DFT results

According to DFT (r2SCAN), the Ba_Hf–F_i complex in baddeleyite-type HfO2 (net charge -1, at the O lattice position having 3 Hf atoms 2.04 to 2.14 Å away) has a Bader charge of O (one atom 3.1 Å from the defect's centre) of -1.27 e, a Bader charge of O (one atom 3.2 Å from the defect's centre) of -1.35 e, a Bader charge of O (one atom 3.5 Å from the defect's centre) of -1.34 e, a Bader charge of O (one atom 3.6 Å from the defect's centre) of -1.35 e, a Bader charge of O (mean over 2 atoms 3.9 Å from the defect's centre) of -1.35 e and a Bader charge of O (one atom 4.0 Å from the defect's centre) of -1.29 e.